Computed values

crystal; symmetry; functional; remark; ω_max(Γ) [cm-1]
CrLiSe2; R-3m; GGA-PBEsol; without LO-TO splitting; 279
As3In5PSb; Imm2; PET-OMat-S (machine-learned potential); without LO-TO splitting; 277
F6MnNi; R-3; MACE-MPA-0 (machine-learned potential); without LO-TO splitting; 585
AlBMn; C2/m; GGA-PBEsol; without LO-TO splitting; 964
Fe4Pd5; I4/mmm; PET-OMat-S (machine-learned potential); without LO-TO splitting; 224
Pt2AuTe3; P-3m1; GGA-PBEsol; without LO-TO splitting; 199
Ge3SSeTe; Cm; PET-OMat-S (machine-learned potential); without LO-TO splitting; 229
CaCu2Ga2Sc; P-3m1; PET-OMAD-S (machine-learned potential); without LO-TO splitting; 238
NO2Zr5; C2/c; GGA-PBEsol; without LO-TO splitting; 521
HfN4TiZr2; P4mm; GGA-PBEsol; without LO-TO splitting; 635
RuAgCu2; P3m1; GGA-PBEsol; without LO-TO splitting; 247
Ag8Cu; P-31m; SevenNet-l3i5 (machine-learned potential); without LO-TO splitting; 152
Ga3PtSn2Y3; P-62m; GGA-PBEsol; without LO-TO splitting; 198
Y2RuNi; P4/mmm; SevenNet-0 (machine-learned potential); without LO-TO splitting; 212
CoPt; I4_1/amd; GGA-PBEsol; without LO-TO splitting; 202
IrNi2Sc4; R-3m; GGA-PBEsol; without LO-TO splitting; 273